- Al6Re (space group Cmcm), Re on Al's site, site of multiplicity 8 and symmetry 2..: PBEsol + dilute-defect thermodynamics (remark: not checked against measurements) apparent defect formation energy at 300 °C, stoichiometric composition 2.29 eV, E_f^eff (300 °C, 0.2 at.% excess Al) 3.55 eV, E_f^eff (300 °C, 0.2 at.% excess Re) 0.48 eV
- amorphous mixed oxide of indium, gallium and zinc in the atomic proportions 1:2:1, O atom (neighbours Ga at 1.83 Å (which has 4 O), Ga at 1.90 Å (4 O), Zn at 2.08 Å (4 O); 2.48 Å from the defect) at an O vacancy (charge +2; the missing O was bonded to 1 In, 2 Ga and 1 Zn; nearest metals Ga at 2.4 Å, Zn at 2.5 Å, In at 2.5 Å, Ga at 2.8 Å and Ga at 3.6 Å): LAK with a full core hole on r2SCAN geometries (remark: such values missed their lab check; a learned potential made the glass) O K-edge XANES onset shift (same atom, with defect minus without) -0.27 eV, O K-edge NEXAFS centroid shift referenced to the same atom without the defect -0.21 eV
- otherwise H-covered 4H-SiC(000-1) with bilayer steps, reaction SiH3CH3(g) → SiH2CH3* + H* (dissociative adsorption; SiH2CH3 goes to the C atom and H to the Si atom) at an atom of a step's edge and the lower terrace's nearest (bare Si and bare C), 2.62 nm² cell: transition-state theory on rev-vdW-DF2//r2SCAN+rVV10 (remark: r2SCAN+rVV10 missed its lab check on barriers; a barrierless path may exist; a lower path may exist; the saddle may be that of another motion) log10 of the rate in s⁻¹ per unoccupied site for gas-phase reactant at 1 Torr crossing the barrier at 1100 °C 3.9, log10 of the rate in s⁻¹ per unoccupied site for gas-phase reactant at 1 Torr crossing the barrier at 1350 °C 3.7, log10 of the rate in s⁻¹ per unoccupied site for gas-phase reactant at 1 Torr crossing the barrier at 1600 °C 3.5
- amorphous Al2O3 surface with OH at an areal density of 7.2 nm⁻², intact adsorbed iPrOH, coverage 0.90 per nm²: r2SCAN on r2SCAN+rVV10 geometries (remark: one small patch, and a learned potential made the glass; the surface is metastable, as it has a lower form) adsorption-induced vacuum level shift ΔE_vac (relative to the surface without adsorbate) -0.75 eV